Computed values

Calculations on TiTaMoAl5 (space group P4/mmm) with PBEsol yield a lowest q = 0 optical phonon frequency ν_opt (minus sign if imaginary) of 127.0 cm-1.
Calculations on nitratine (NaNO3) (at 2.5 GPa) with PBEsol yield a lowest q = 0 optical phonon frequency ν_opt (minus sign if imaginary) of 46.95 cm-1.
Calculations on HfIr3 (space group Pm-3m) (+2.4% biaxial strain in the (001) plane, other dimensions held) with PET-OMAD-S (machine-learned potential) (remark: without LO-TO splitting) yield a highest Γ-point phonon frequency of 157 cm-1.
With PBEsol, we obtain for YB6 (space group Pm-3m) (on the lattice of LaB6) a mean density of states in a window of roughly ±0.2 eV centred on E_F of 0.125 states/eV per atom.